Relaxed structures from a DFT study of (benzene)(1,3-cyclohexadiene)ruthenium adsorbed on Ru(0001), with a full layer of H in fcc hollows

They can include metastable forms and reference structures, such as a clean host or a free molecule. Learned potentials proposed many of the starting structures, and made any amorphous part.

A slab (C12H30Ru65), relaxed in r2SCAN+rVV10 with the first 32 atoms held:
107
Lattice="10.788 0 0 -5.394 9.3427 0 0 0 28" pbc="T T F"
Ru 0 1.557 5
Ru 2.697 1.557 5
Ru 5.394 1.557 5
Ru 8.091 1.557 5
Ru -1.349 3.893 5
Ru 1.349 3.893 5
Ru 4.045 3.893 5
Ru 6.743 3.893 5
Ru -2.697 6.229 5
Ru 0 6.229 5
Ru 2.697 6.229 5
Ru 5.394 6.229 5
Ru -4.045 8.564 5
Ru -1.349 8.564 5
Ru 1.349 8.564 5
Ru 4.045 8.564 5
Ru 1.349 0.779 7.126
Ru 4.045 0.779 7.126
Ru 6.743 0.779 7.126
Ru 9.44 0.779 7.126
Ru 0 3.114 7.126
Ru 2.697 3.114 7.126
Ru 5.394 3.114 7.126
Ru 8.091 3.114 7.126
Ru -1.349 5.45 7.126
Ru 1.349 5.45 7.126
Ru 4.045 5.45 7.126
Ru 6.743 5.45 7.126
Ru -2.697 7.786 7.126
Ru 0 7.786 7.126
Ru 2.697 7.786 7.126
Ru 5.394 7.786 7.126
Ru 0.004 1.554 9.232
Ru 2.702 1.554 9.232
Ru 5.4 1.554 9.232
Ru 8.097 1.554 9.232
Ru -1.343 3.889 9.231
Ru 1.353 3.89 9.232
Ru 4.051 3.89 9.233
Ru 6.748 3.89 9.232
Ru -2.692 6.226 9.234
Ru 0.005 6.226 9.234
Ru 2.702 6.226 9.232
Ru 5.399 6.226 9.232
Ru -4.041 8.562 9.231
Ru -1.343 8.562 9.234
Ru 1.354 8.562 9.231
Ru 4.051 8.562 9.232
Ru 1.357 0.773 11.338
Ru 4.054 0.775 11.337
Ru 6.75 0.774 11.338
Ru 9.448 0.774 11.338
Ru 0.008 3.11 11.338
Ru 2.705 3.11 11.337
Ru 5.402 3.11 11.337
Ru 8.099 3.11 11.338
Ru -1.341 5.445 11.335
Ru 1.358 5.444 11.336
Ru 4.053 5.446 11.337
Ru 6.75 5.445 11.338
Ru -2.69 7.781 11.336
Ru 0.009 7.782 11.335
Ru 2.704 7.781 11.338
Ru 5.403 7.781 11.338
H -1.34 7.003 12.349
H 2.707 0.005 12.37
H 5.405 0.008 12.368
H -1.338 2.334 12.377
H 1.357 2.329 12.375
H 4.056 2.329 12.376
H 6.756 2.328 12.375
H 0.023 4.659 12.367
H 2.707 4.665 12.376
H 5.405 4.666 12.375
H 8.09 4.659 12.369
H 1.369 6.995 12.367
H 4.056 7.004 12.374
H 6.745 6.995 12.371
H -5.381 9.335 12.377
H 2.704 9.334 12.376
H -1.175 4.496 14.933
C -1.218 5.576 14.956
H 0.934 5.844 14.957
C -2.466 6.248 15.017
C -0.026 6.346 14.964
C -2.529 7.659 15.042
C -0.076 7.758 14.989
H 0.843 8.331 15.006
H 4.023 0.152 15.139
H 7.406 5.671 15.051
H -3.489 8.158 15.098
C -1.329 8.414 15.085
Ru -1.23 6.934 16.728
H 1.209 6.531 18.111
H -3.533 6.276 18.251
C 0.145 6.483 18.333
C -2.46 6.343 18.41
H -2.186 4.236 18.627
H 0.111 4.359 18.555
C -1.93 7.656 18.61
C -0.509 7.732 18.569
H 0.008 8.685 18.593
H -2.543 8.548 18.666
C -1.837 5.152 19.109
C -0.304 5.233 19.063
H -2.193 5.109 20.146
H 0.118 5.227 20.076
